compound & system & functional & remark & result \\
\hline
polar Pca2₁ Hf0.5Zr0.5O2 containing Y on 6.25% of cation sites together with compensating O-site vacancies on 1.56% of O sites & (111) film, -1% biaxial strain, Hf15Zr15Y2O63 SQS cell, single domain, axis 1 = long axis, axis 3 ∥ P (fluorite reference) & LDA & not checked against measurements & d33,f (clamped film, out-of-plane) -2.20 pm/V \\
PH3 on p(2×2)-O/Ru(0001), 0.25 ML O in hcp hollows & coverage 0.99 × 10¹⁴ cm⁻², molecular state & r²SCAN+rVV10 & at best metastable, as a reacted form is lower in r2SCAN+rVV10 & shortest bond from adsorbate P to surface Ru 2.31 angstrom; largest P-H bond length change upon adsorption -0.007 angstrom \\
pseudomorphic V on W(100) & - & rev-vdW-DF2 & the same calculation in r2SCAN+rVV10 missed its lab check on wetting; the program warned about an electronic state & −E_ads per atom for the first monolayer, relative to free atoms (positive = bound) 6.34 eV \\
α-In2Se3 bilayer with inward-facing fourfold-coordinated sides along the AcBbA BcCaB → AcBbA CaAbC sliding path & with -2% biaxial strain applied, stacking notation starts at the bottom, capitals mark anions & LDA & not checked against measurements; a layer's own planes slip at some shifts, so it may keep its form only by symmetry & in-plane lattice constant held at that of the equally strained single layer 3.902 angstrom; change in electrostatic potential difference across the slab (vacuum above minus vacuum below) 39.3 mV; switchable P_2D (half the absolute change in vertical dipole per area) 0.174 pC/m; ideal interlayer shear strength 317 MPa \\
Si(110)–SiO2 interface & Si atom (bonded to 1 H at 1.70 Å and 4 Si at 2.33 to 2.54 Å; bonded to the added H; 6.8 Å into the Si from the interface) at interstitial H (charge -1; 8.2 Å into the Si from the interface) in a stack & r²SCAN ΔSCF on HSE06 geometries & atoms' shifts narrowly missed their lab check; one small model of the interface; the frozen core made Si's shifts 12% too large in test molecules & Si 2p binding energy shift with respect to the average in the interior of defect-free silicon -0.46 eV \\
amorphous InGaZnO4 with a low mass density of 5.24 g cm⁻³ & Zn atom (bonded to 4 O; 3.31 Å from the defect) at interstitial H (charge -1; as a hydroxyl; nearest metals Ga at 2.5 Å, Ga at 2.7 Å, In at 2.7 Å, Ga at 3.3 Å and Zn at 3.3 Å) & HSE06 on r²SCAN geometries & such values missed their lab check; a learned potential made the glass; metals trap two of the electrons, and in HSE06 such forms are almost never as stable as charge +1; includes a lasting rearrangement of the glass & ⁶⁷Zn quadrupolar coupling constant C_Q 20.9 MHz \\
α-cristobalite SiO2(101) with 4.9 Q³ silanols/nm² & surface O atom (bonded to H and Si, and to Hf of the adsorbate; level with the adsorbate-free surface's top heavy atom) beside the adsorbed product of the step Hf-O-H* + SiH3(NiPr2) → Hf-O-SiH3* + HNiPr2 (earlier: HfCl4 binds at O-H and loses Cl as HCl, then H2O replaces the grafted group's Cl with OH, releasing HCl (three times)), surface coverage 0.61 nm⁻² & PBEsol ΔSCF on r²SCAN+rVV10 geometries & its lab check passed, but had no case like this; the product may have lower forms & O 1s XPS binding energy referred to the vacuum level of the surface before adsorption and calibrated to a single measured peak 539.58 eV; ΔE_B(O 1s) relative to the substrate line 1.64 eV \\
the reaction MoCl4* + Si* → MoCl3* + SiCl* on Si-terminated tetragonal MoSi2(112) & - & r²SCAN+rVV10//rev-vdW-DF2 & the same calculation in rev-vdW-DF2 missed its lab check; the surface itself rearranges & activation energy relative to the separately adsorbed reactants 0.97 eV \\